Calculated properties

| compound | symmetry | case | functional | remark | substitution energy [eV] |
|---|---|---|---|---|---|
| SrMgZnGa2 | I-4m2 | Li substituting for Ga, 1 in 10 | HSE06 | - | 1.01 |
| In5AlN5As | P3m1 | Ge substituting for Al, 1 in 4 | r2SCAN | - | 3.25 |
| β-Al2TiO5 | Cmcm | As substituting for Al, 1 in 12 | HSE06 | - | 6.91 |
| MgGeAs2 | I-42d | Ag substituting for Mg, 1 in 10 | LDA | doubtful: it includes the strain energy of another functional's geometry | 1.76 |
| Au3CuMg | C2/c | lithium substitutional on magnesium (Li_Mg), 1-in-6 replacement | r²SCAN+rVV10 | doubtful: it includes the strain energy of another functional's geometry | 0.17 |
| Ba3CaGe2O8 | P-3m1 | chlorine substitutional on oxygen (Cl_O) (2-fold site), 1-in-16 replacement | PBEsol+D3 | doubtful: it includes the strain energy of another functional's geometry | 3.33 |
| Al4Co3Cu | P2/m | platinum substitutional on copper (Pt_Cu), 1-in-4 replacement | HSE06 | - | -1.67 |
| Nb3Zn | Pm-3n | gallium substitutional on zinc (Ga_Zn), 1-in-8 replacement | HSE06 | - | -1.10 |
| Ag7Au3In2 | P2/m | cadmium substitutional on indium (Cd_In), 1-in-4 replacement | HSE06 | - | 0.12 |
| GaPtZr | P-62c | scandium substitutional on zirconium (Sc_Zr), 1-in-12 replacement | PBEsol | - | -0.23 |
| Fe3Ir | P4/mmm | platinum substitutional on iridium (Pt_Ir), 1-in-8 replacement | mBEEF | doubtful: it includes the strain energy of another functional's geometry | -0.27 |
| CdS3Zn2 | P6_3mc | aluminum substitutional on zinc (Al_Zn) (site 2 of 2), 1-in-16 replacement | vdW-DF2 | doubtful: it includes the strain energy of another functional's geometry | -0.08 |